Nb$_{3}$Pd (P4/mmm); AM05 (remark: doubtful: it includes the strain energy of another functional's geometry); energy relative to the Pm-3n structure 55.18 meV/atom
Ti3Te (Pm-3m); DFT-HSE06 (remark: doubtful: it includes the strain energy of another functional's geometry); energy relative to the Pm-3n structure 12.30 meV/atom